{"formula": "Ta3Ti2WN6", "sg": "P3", "case": "+1.2% biaxial strain in the (0001) plane", "xc": "DFT (PBE)", "average DOS within approximately ±0.4 eV of the Fermi level [states/eV per atom]": 0.143, "ΔE vs. the undeformed cell [meV atom⁻¹]": 6.274, "mean biaxial stress (tension positive) [GPa]": 7.583}
{"formula": "HfTe2", "sg": "P-3m1", "observed": "a = 3.949, c = 6.651 Å (octahedral coordination)", "xc": "PBE+D3(BJ)", "theoretical density [g/cm3]": 8.411, "average distance from each atom to its closest neighbor [Å]": 2.870, "a-axis lattice constant [Å]": 3.882, "c-axis lattice parameter [Å]": 6.560, "average of the 3 shortest interatomic distances from the Te site [Å]": 2.870}